First-principles data

crystal; symmetry; system; theory; remark; result
2H-MoTe2; P63/mmc; Re on Mo's site; HSE; -; free-to-bound emission linewidth at 300 K (hole capture in charge state 0) 0.26 eV
zircon-type HfO4Si; -; aluminum replacing silicon; HSE; not checked against measurements; emission FWHM at 300 K for electron capture in charge state 0 0.74 eV